{"compound": "Tl2TcCl2F4", "space_group": "C2/m", "method": "HSE06", "theoretical bandgap energy [eV]": 3.44}
{"compound": "KV4O10", "space_group": "Cmcm", "method": "HSE06", "theoretical bandgap energy [eV]": 0.00}
{"compound": "RbGd2CuSeS3", "space_group": "Cmcm", "method": "HSE06", "theoretical bandgap energy [eV]": 1.73}
{"compound": "K2PbP4O12", "space_group": "I-4", "method": "GW (G0W0@r2SCAN)", "theoretical bandgap energy [eV]": 8.34}
{"compound": "F11 Rb1 Tc2", "space_group": "Ibam", "method": "HSE06", "theoretical bandgap energy [eV]": 2.33}
{"compound": "Ga4 O9 Sr3", "space_group": "P-1", "method": "GW (G0W0@r2SCAN)", "theoretical bandgap energy [eV]": 5.53}
{"compound": "Cu1 F5 Pb1", "space_group": "C2/c", "method": "HSE06", "theoretical bandgap energy [eV]": 1.49}
{"compound": "C8H7CuIN3", "space_group": "P-1", "method": "r2SCAN+rVV10", "theoretical bandgap energy [eV]": 1.54}
{"compound": "GaI2", "space_group": "C2/m", "method": "HSE06", "theoretical bandgap energy [eV]": 2.32}
{"compound": "Cl6 K1 Rh1 Ru1", "space_group": "P312", "method": "HSE06", "theoretical bandgap energy [eV]": 2.03}
{"compound": "Li1 O6 Sb1 W1", "space_group": "Pbcn", "method": "HSE06", "theoretical bandgap energy [eV]": 4.23}
{"compound": "Pt1 S3 Se4 Y8", "space_group": "R-3m", "method": "HSE06", "theoretical bandgap energy [eV]": 0.00}
{"compound": "Mg1 Na2 O6 Pb2", "space_group": "C2/m", "method": "r²SCAN", "theoretical bandgap energy [eV]": 1.89}
{"compound": "C14H10N4O6", "space_group": "P21/c", "method": "HSE06", "theoretical bandgap energy [eV]": 2.80}
{"compound": "Bi2 K2 Li1 Lu1", "space_group": "Ibam", "method": "r2SCAN+rVV10", "theoretical bandgap energy [eV]": 1.24}
{"compound": "Sb2 Sn1 Y6", "space_group": "P-62m", "method": "r2SCAN+rVV10", "theoretical bandgap energy [eV]": 0.00}